Computed values

When cubic PbTiO3 in Pm-3m is calculated with DFT (PBEsol), the ρ is 8.345 g/cm³, the mean NN distance is 2.123 Å, the length of lattice vector a is 3.921 Å and the ⟨d_NN⟩ (Ti site, 6-fold coordination) is 1.961 Å. Measurements on it find a = 3.97 Å (cubic). Measurements on PbTiO3 (P4mm) find a density of 7.9 g/cm³ (single crystal).

We ran SevenNet-l3i5 (machine-learned potential) on NaCu3O2 in R-3m and found that its enthalpy of formation is -0.65 eV/atom.

When 10H-ZnS in P63mc (+4.5% [0001] uniaxial strain, lateral dimensions fixed) is calculated with PET-MAD-S 1.6 (machine-learned potential), the E_strain is 16.06 meV per atom and the uniaxial stress σ (positive in tension) is 5.746 GPa.

When RuCoNi2Ge4 in Pm (+1.5% biaxial strain in the (001) plane) is calculated with DFT (PBEsol), the longest center-to-vertex distance in the Ge coordination polyhedron is 2.838 Å and the lattice strain perpendicular to the (001) planes is -1.041 %.

When NbTi2TaGe4 in Pmmm (at 16 GPa) is calculated with r2SCAN meta-GGA, the atomic volume is 14.9 Å³ per atom.

We ran DFT (PBEsol) on KTlAl2F8 in Cmmm and found that its directionally averaged hole effective mass (harmonic mean) is 1.443 m₀.

We ran DFT (PBEsol) on a sheet of BiSbTe3 (in-plane ε_xx = ε_yy = -1.5%) and found that its directionally averaged hole effective mass (harmonic mean) is 0.235 m₀, its E_strain is 3.502 meV per atom and its mean normal membrane stress (tension positive) is -1.187 N/m.

When PtCuAl3 in P-3m1 is calculated with DFT (PBEsol), the density of electronic states g(E) within roughly 0.2 eV on either side of the Fermi level is 0.175 states/eV per atom.